Al on Si's site in Ag2CdSiTe2Se2 (space group C2) was studied in r2SCAN+rVV10 with HSE06 band edges, where its (0/−1) acceptor level above the valence band equals 0.10 eV and its (0/−1) acceptor level below the conduction band equals 1.23 eV.
Within r2SCAN+U+rVV10, V(CO3)2 (space group P-1) is found to have a calculated band gap of the monolayer of 1.19 eV and a calculated minimum vertical band gap of the free-standing layer of 1.37 eV.